Fe₂P₂SiZr₃ in Cmcm was studied in PBE, where its largest atomic spin magnetic moment equals 0.020 Bohr magnetons.

ScCrH2 in Pmmm (on the lattice of ScVH2) was studied in PBEsol (remark: doubtful), where its largest atomic spin magnetic moment equals 1.567 Bohr magnetons.

MoVTe4 in P-6m2 (-1.5% biaxial strain in the (0001) plane) was studied in rev-vdW-DF2, where its largest atomic spin magnetic moment equals 0.829 Bohr magnetons, its elastic strain energy equals 4.683 meV atom⁻¹ and its average in-plane stress (σxx + σyy)/2 (tensile > 0) equals -1.985 GPa.

BaFe₂S₄ in P6₃22 (+2% axial strain along [112̄0] at fixed cross-section) was studied in PBEsol, where its largest atomic spin magnetic moment equals 2.747 Bohr magnetons, its elastic strain energy equals 1.529 meV atom⁻¹ and its uniaxial stress σ (positive in tension) equals 1.139 GPa.

Within mBJ, Cu₂CoSnS₄ (CCoTS) in Fmm2 (+2% strain applied along the [001] axis) is found to have a largest atomic spin magnetic moment of 2.391 Bohr magnetons.

Within r2SCAN, F₄HgV in I4₁md is found to have a largest atomic spin magnetic moment of 1.930 Bohr magnetons.

CsMnO₄Rb₃ in P1̄ was studied in r2SCAN, where its largest atomic spin magnetic moment equals 2.710 Bohr magnetons.

Ba4SrMn5O15 in P4/mmm was studied in r2SCAN, where its largest atomic spin magnetic moment equals 3.430 Bohr magnetons.